(111) S3Zr2 surface (space group No. 70)
functional: DFT (r2SCAN)
E_surf: 0.72 J/m2

(01-1) Se47Si24Te surface (space group No. 1)
functional: r2SCAN+rVV10
E_surf: 0.13 J/m2

Zr9O2N4 (space group P-3c1), (10-11) surface
functional: DFT (r2SCAN)
E_surf: 2.10 J/m2

(010) NSc2Zr surface (space group No. 71)
functional: r2SCAN+rVV10
E_surf: 1.57 J/m2

(001) Mn5O8 surface (space group No. 12)
functional: DFT (r2SCAN)
remark: may be polar
E_surf: 1.12 J/m2

K2GeTe4 (space group P21/c), (210) surface
functional: r2SCAN+rVV10
E_surf: 0.24 J/m2

AuScO2 (space group P63/mmc), (20-21) surface
functional: DFT (r2SCAN)
remark: may be polar
E_surf: 1.09 J/m2

(111) Al4GdY surface (space group No. 216)
functional: DFT (r2SCAN)
E_surf: 1.33 J/m2